Calculated properties

[TASK on r²SCAN geometries] silicon-doped AlP (F-43m) with a dopant concentration of 7.6×10²⁰ atoms/cm³ (3.12% of the phosphorus replaced), neutral dopants in a periodic supercell, lattice constants fixed at the undoped r2SCAN values, -43m site symmetry, without SOC (remark: not checked against measurements; another form is close in energy, and other methods may prefer it; its carriers are neither clearly free nor bound; the valence band edge is ill-defined): computed mean energy of the minority-spin Si p level in the gap (above the valence band edge) = 0.14 eV, computed bottom of the minority-spin Si p level in the gap (above the valence band edge) = 0.00 eV, computed top of the minority-spin Si p level in the gap (above the valence band edge) = 0.34 eV, filling of the minority-spin Si p level in the gap = 91 %, share on Si of the minority-spin Si p level in the gap = 27 %